Simulation summary

Cs2PbSnBi2 in Pnma; r²SCAN; formation energy: -0.37 eV/atom
Na2Mg2Al(PO4)3 in C2; HSE06; computed band gap: 6.78 eV
As8 Ba3 Ce4 Sr1 in R-3m, temperature: 300; Boltzmann equation in PET-OMat, on a structure that the potential relaxed and DFT didn't; mean lattice thermal conductivity at 300 K by the Boltzmann equation in a learned potential: 5.15 W/(m K); lattice thermal conductivity in its best direction at 300 K by the Boltzmann equation in a learned potential: 5.97 W/(m K); lattice thermal conductivity in its worst direction at 300 K by the Boltzmann equation in a learned potential: 4.74 W/(m K); ratio of the best direction's lattice thermal conductivity to the worst's at 300 K by the Boltzmann equation in a learned potential: 1.26; mean lattice thermal conductivity with one isotope of each element at 300 K by the Boltzmann equation in a learned potential: 5.18 W/(m K); mean width of the phonons, as a share of their frequency, at 300 K by the Boltzmann equation in a learned potential: 0.77 %
ilmenite-type CoMnO3; r2SCAN+U; volume: 9.7 Å³/atom